zinc-blende ZnSe (space group F-43m), Al on Zn's site next to a vacancy of Zn, charge -1, atom: Se with 3 Zn at 2.38 to 2.39 Å, 2.3 Å from the defect by PBEsol ΔSCF on r2SCAN geometries (remark: such values missed their lab check, which had only other elements) → binding-energy shift of the Se 3d photoemission peak from its position in the defect-free material -1.00 eV